Simulation summary

crystal; system; method; Cl-H bond length within the adsorbate [Å]
HCl on Al-terminated theta-phase CuAl2(001) with a preadsorbed hydrogen density of 19.2 × 10¹⁴ atoms/cm²; lateral cell area: 1.46 nm²; rev-vdW-DF2; 1.30